{"compound": "MoFe2Al", "space_group": "I4/mmm", "system": "V_Al^0 center, 32 atoms per supercell, pure elements as reference", "method": "DFT-PBEsol", "E_form [eV]": 3.3}
{"compound": "Ge2SSe", "system": "V_Se^0 center in a sheet, 32 atoms per supercell, pure elements as reference", "method": "revPBE", "remark": "doubtful: it includes the strain energy of another functional's geometry", "E_form [eV]": 1.4}
{"compound": "Zr2S2SeTe", "space_group": "P3m1", "system": "neutral Se-on-Te antisite, 24-atom cell, from the pure elements", "method": "DFT (LDA)", "remark": "doubtful: it includes the strain energy of another functional's geometry", "E_form [eV]": -0.7}
{"compound": "TiWCP", "space_group": "P-6m2", "system": "V_P^0 center (next to 6 Ti), 32 atoms per supercell, pure elements as reference", "method": "PET-OMAD-S (machine-learned potential)", "E_form [eV]": 2.7}
{"compound": "LaRu2P2", "space_group": "I4/mmm", "system": "P_Ru^0 center, 25 atoms per supercell, pure elements as reference", "method": "DFT-PBE", "E_form [eV]": 2.4}
{"compound": "Cd4SSeTe2", "space_group": "P3m1", "system": "neutral Cd vacancy (next to 4 Te), 32-atom cell, from the pure elements", "method": "PBE+D3(BJ)", "remark": "doubtful: it includes the strain energy of another functional's geometry", "E_form [eV]": 2.3}
{"compound": "MgZn3O4", "space_group": "P3m1", "system": "V_Mg^0 center, 32 atoms per supercell, pure elements as reference", "method": "MACE-MPA-0 (machine-learned potential)", "E_form [eV]": 6.9}
{"compound": "SnSi3C2Ge2", "space_group": "P3m1", "system": "neutral Ge-on-Sn antisite, 32-atom cell, from the pure elements", "method": "DFT (r2SCAN)", "remark": "doubtful: it includes the strain energy of another functional's geometry", "E_form [eV]": -0.1}
{"compound": "rock-salt SnTe", "system": "V_Te^0 center, tin-rich, 32 atoms/cell", "method": "DFT (r2SCAN)", "E_form [eV]": 1.4}
{"compound": "SnGeO4", "space_group": "Cmmm", "system": "neutral Li interstitial, 24-atom cell, from the pure elements", "method": "PBE+D3(BJ)", "remark": "doubtful: it includes the strain energy of another functional's geometry", "E_form [eV]": -0.6}
{"compound": "Ti2Ni2AlP", "space_group": "R3m", "system": "neutral Ti vacancy (10-fold site), 24-atom cell, from the pure elements", "method": "DFT-PBE", "E_form [eV]": 3.7}
{"compound": "Sb2AsS2", "space_group": "C2/m", "system": "As_i^0 center, 30 atoms per supercell, pure elements as reference", "method": "DFT-PBEsol", "E_form [eV]": 2.4}
{"compound": "gray As", "space_group": "R-3m", "system": "neutral As interstitial, 32-atom cell, from the pure elements", "method": "PET-OMAD-S (machine-learned potential)", "remark": "doubtful: it relaxed to a cell whose proportions differ from the given one's by over 8%", "E_form [eV]": 2.8}
{"compound": "WMo3Se8", "space_group": "P-6m2", "system": "V_Se^0 center (site 4 of 4), 48 atoms per supercell, pure elements as reference", "method": "r2SCAN+D3(BJ)-ATM", "E_form [eV]": 3.2}
{"compound": "Ge2PbC3", "space_group": "P3m1", "system": "Cu_i^0 center, 24 atoms per supercell, pure elements as reference", "method": "PET-OMat-S (machine-learned potential)", "E_form [eV]": 3.0}
{"compound": "SnPbSe2", "space_group": "P4/mmm", "system": "Se_Pb^0 center, 32 atoms per supercell, pure elements as reference", "method": "DFT-PBEsol", "E_form [eV]": 2.4}
{"compound": "SnSi3CGe3", "space_group": "P3m1", "system": "C_Si^0 center (site 1 of 3), 32 atoms per supercell, pure elements as reference", "method": "DFT-PBEsol", "E_form [eV]": 2.1}
{"compound": "NbS2", "space_group": "P6_3/mmc", "system": "S_i^0 center, sulfur-rich, 24 atoms/cell", "method": "optB88-vdW", "remark": "doubtful: it includes the strain energy of another functional's geometry", "E_form [eV]": 2.1}
{"compound": "Sc2InGaO6", "space_group": "R3", "system": "In_Ga^0 center, 40 atoms per supercell, pure elements as reference", "method": "DFT-PBE", "remark": "doubtful: it includes the strain energy of another functional's geometry", "E_form [eV]": 1.3}
{"compound": "B4 MgS", "system": "V_S^0 center, in-plane strain: +1.6% biaxial, plane: (0001), cell size: 36 atoms, μ_S at the S-rich limit", "method": "MACE-MPA-0 (machine-learned potential)", "E_form [eV]": 4.7}
{"compound": "InGaN2", "space_group": "P3m1", "system": "neutral In-on-Ga antisite (site 1 of 4), 48-atom cell, from the pure elements", "method": "DFT (r2SCAN)", "remark": "doubtful: it includes the strain energy of another functional's geometry", "E_form [eV]": 1.1}
{"compound": "Ge2Si5", "space_group": "Imm2", "system": "Cu_i^0 center, silicon-rich, 28 atoms/cell", "method": "DFT (LDA)", "remark": "doubtful: it includes the strain energy of another functional's geometry", "E_form [eV]": 1.2}
{"compound": "PtSeTe", "space_group": "P3m1", "system": "Te_Pt^0 center, 27 atoms per supercell, pure elements as reference", "method": "AM05", "remark": "doubtful: it includes the strain energy of another functional's geometry", "E_form [eV]": 1.2}
{"compound": "AlBN2", "space_group": "R3m", "system": "Al_B^0 center, 28 atoms per supercell, pure elements as reference", "method": "PET-OMat-S (machine-learned potential)", "E_form [eV]": -1.3}
{"compound": "GaB2As3", "space_group": "Cm", "system": "V_As^0 center (3-fold site), 30 atoms per supercell, pure elements as reference", "method": "DFT-PBEsol", "remark": "doubtful: it includes the strain energy of another functional's geometry", "E_form [eV]": 2.3}
{"compound": "SnSSe", "space_group": "P3m1", "system": "V_Se^0 center (site 2 of 2), 24 atoms per supercell, pure elements as reference", "method": "PBE+D3(BJ)", "E_form [eV]": 1.3}
{"compound": "Hf2TaNbC4", "space_group": "C2/m", "system": "V_Hf^0 center (site 1 of 3), 32 atoms per supercell, pure elements as reference", "method": "DFT (r2SCAN)", "E_form [eV]": 6.5}
{"compound": "Pb7S6Se", "space_group": "C2/m", "system": "V_Pb^0 center (site 4 of 4), 28 atoms per supercell, pure elements as reference", "method": "PET-OMAD-S (machine-learned potential)", "E_form [eV]": 1.9}
{"compound": "Sr2Ta2O7", "space_group": "Fd-3m", "system": "neutral O vacancy (next to 4 Sr), 44-atom cell, from the pure elements", "method": "DFT-PBEsol", "remark": "doubtful: it includes the strain energy of another functional's geometry", "E_form [eV]": 5.5}
{"compound": "TiPdSi2", "space_group": "Pmn2_1", "system": "V_Ti^0 center, 32 atoms per supercell, pure elements as reference", "method": "PET-OMAD-S (machine-learned potential)", "E_form [eV]": 1.9}
{"compound": "GeSiS4", "space_group": "I-4", "system": "Si_i^0 center, 30 atoms per supercell, pure elements as reference", "method": "DFT-PBE", "E_form [eV]": 1.9}
{"compound": "MgTe", "space_group": "P6422", "system": "neutral Mg vacancy, 24-atom cell, Mg-rich", "method": "DFT (r2SCAN)", "E_form [eV]": 3.8}